| Compound | Space group | Functional | Result |
|---|---|---|---|
| GaAgLaCa | #216 | PET-OMat-S (machine-learned potential) | isotropic aggregate VP 3.657 km s⁻¹; polycrystalline shear wave velocity 1.964 km s⁻¹; Debye temperature (elastic) 219.1 K |
| H-LaBO3 | #11 | PET-OMAD-S (machine-learned potential) | bulk modulus B0 88 GPa |